{"formula": "RuCl4 adsorbed on the Ru(0001) surface precovered with 5.9 × 10^14 Cl atoms/cm²", "case": "1.02 nm² of surface per periodic cell", "xc": "RPBE//rev-vdW-DF2", "remark": "the same calculation in rev-vdW-DF2 missed its lab check on clean surfaces; an adsorbed state may be short-lived; it may split as it lands", "adsorption energy difference from the bare surface (positive if weaker) [eV]": 3.51}
{"formula": "HZO (HfZrO4)", "sg": "Pc", "case": "complex formed by Si replacing Hf and W replacing Hf, polar orthorhombic phase, Hf and Zr in alternate (001) planes, charge +2, atom: O with 1 W at 1.85 Å, 2 Zr at 2.10 to 2.20 Å and 1 O at 2.39 Å, 1.9 Å from the defect", "xc": "HSE06 ΔSCF on r2SCAN geometries", "remark": "such values missed their lab check", "O 1s binding energy shift with respect to the corresponding site in the pristine bulk [eV]": 0.60, "O 1s XPS chemical shift vs. the mean of all oxygen sites in the defect-free crystal [eV]": 0.85}
{"formula": "a-HfO2 carrying 6.7 OH nm⁻², 6.7 nm⁻² of which were then replaced by Br", "case": "recoil ejection of HfBr3 from the surface, 10.58 eV recoil along the outward surface normal applied to HfBr3 as a unit, bridging ligands included, 2 Hf-O and 1 Br-Hf surface bonds, Hf 2.07 Å beneath the topmost atom, 1.19 nm² supercell, T = 0 K, single MD trajectory, fragment taken as the kicked atoms with any ligands carried along, less any that detached", "xc": "r2SCAN molecular dynamics", "remark": "a learned potential made the glass", "magnetic moment within the departing fragment's atomic spheres at 236.04 fs [Bohr magnetons]": 0.00, "magnetic moment within the departing fragment's atomic spheres at 281.03 fs [Bohr magnetons]": 0.00}
{"formula": "amorphous multicomponent oxide with In, Ga and Zn cations in a mole ratio of 1:4:1", "case": "Zn atom (with a share of the trapped electrons; neighbours O at 1.98 and 2.07 Å; nearest metal Ga at 2.47 Å; 1.25 Å from the defect) at an O vacancy (charge 0; the missing O was bonded to 2 Ga and 1 Zn; nearest metals Zn at 1.3 Å, Ga at 1.5 Å, Ga at 2.9 Å, Ga at 3.2 Å and Ga at 3.3 Å)", "xc": "HSE06 ΔSCF on r2SCAN geometries", "remark": "not checked against measurements; a learned potential made the glass", "Zn 2p core-level shift (CLS) from the mean Zn binding energy in the pristine film [eV]": 0.47}
{"formula": "clean (111) surface of iridium", "case": "surface Ir atom (bonded to 9 Ir, and to Cl and Ti of the adsorbate; 0.1 Å above the adsorbate-free surface's top heavy atom; one of 2 alike) beside the adsorbed product of the step TiCl4 → TiCl3* + Cl*, surface coverage 0.98 nm⁻²", "xc": "PBEsol ΔSCF on r2SCAN+rVV10 geometries", "remark": "its lab check passed, but had no case like this; the product may have lower forms", "binding energy of the Ir 4f7/2 photoemission line (zero at the Fermi level, calibrated using one measured line) [eV]": 60.47, "Ir 4f7/2 relative binding energy (substrate line set to zero) [eV]": -0.34}
{"formula": "a shorted capacitor of wurtzite Al0.67Sc0.33N (0001) between W(110) electrodes", "case": "8 cation planes thick, ordered alloy with zigzag chains of the rarer cation, bcc W strained to fit the film, abrupt single-domain model, with 1/3 N added for each outermost cation at its top interface, polarized toward the top interface", "xc": "PBEsol on r2SCAN+rVV10 geometries", "remark": "not checked against measurements; includes any change in the interface's reconstruction", "energy of the N-enriched interface relative to the stoichiometric one (N2 reservoir at 0 K, no corrections) [eV per N added]": -2.11}
{"formula": "NH-terminated TiN(111) (1 ML of NH on the sites of the next N layer)", "case": "C atom (bonded to 3 H and Al; one of 3 alike) of intact adsorbed AlMe3, surface coverage 1.08 nm⁻²", "xc": "r2SCAN ΔSCF on r2SCAN+rVV10 geometries", "remark": "its lab check passed, but had no case like this; an idealized termination; the hole is probably overscreened in this small cell", "binding energy of the C 1s photoemission line (zero at the Fermi level, calibrated using one measured line) [eV]": 283.72}
{"formula": "Si(001)-2x1:H", "case": "reaction SiCl4(g) + H* → SiCl3* + HCl(g) (exchange with a surface group; the two bonds swap partners) at a surface Si atom, cell cross-section 2.36 nm² parallel to the surface", "xc": "transition-state theory on rev-vdW-DF2//r2SCAN+rVV10", "remark": "not checked against measurements; another reaction may be faster", "common logarithm of the barrier-crossing frequency per free site, in s⁻¹, from the gas at 1 Torr and 400 °C": -9.5, "common logarithm of the barrier-crossing frequency per free site, in s⁻¹, from the gas at 1 Torr and 600 °C": -6.6, "common logarithm of the barrier-crossing frequency per free site, in s⁻¹, from the gas at 1 Torr and 800 °C": -4.8, "common logarithm of the barrier-crossing frequency per free site, in s⁻¹, from the gas at 1 Torr and 1000 °C": -3.5, "log10 k_ads→TS (k in s⁻¹) at 400 °C": -0.6, "log10 k_ads→TS (k in s⁻¹) at 600 °C": 2.6}